| Crystal | Space group | System | Functional | Remark | Result |
|---|---|---|---|---|---|
| CsLaHgTe3 | Cmcm, No. 63 | - | r2SCAN | - | EPC constant λ at a p-type doping level of 0.1 holes/atom (r2SCAN) 0.28; Allen–Dynes log-average phonon frequency (0.1 holes/atom, r2SCAN) 5.3 meV; r2SCAN superconducting transition temperature from anisotropic theory with 0.1 holes per atom 0.0 K; superconducting critical temperature T_c at a hole concentration of 0.1 per atom in r2SCAN 0.0 K |
| TbMoO4F | P21/c, No. 14 | - | HSE06 | 4f levels left out | computed energy band gap 5.44 eV |
| Ba3O2Br | P21/m, No. 11 | (110) surface | r2SCAN | - | work function Φ 2.05 eV |
| MnAl2Si | P63/mmc, No. 194 | (20-21) surface | r2SCAN | - | surface formation energy 1.54 J/m^2 |